According to r2SCAN, Pd$_{2}$AsTe (space group P2$_{1}$/c, no. 14) has a mean Bader charge (Pd) of -0.09 e, a mean Bader charge (As) of 0.09 e and a mean Bader charge (Te) of 0.09 e. According to r2SCAN+U+rVV10, C$_{2}$H$_{7}$Cl$_{2}$MnNO$_{2}$ (space group C2/c, no. 15) has an electrons per atom (filled shells, C 2p) of 2.5, a band centre from the valence band top (filled shells, C 2p) of -5.49 eV, an electrons per atom (filled shells, O 2p) of 4.8, a band centre from the valence band top (filled shells, O 2p) of -4.11 eV, an electrons per atom (filled shells, Cl 3p) of 5.7 and a band centre from the valence band top (filled shells, Cl 3p) of -2.40 eV.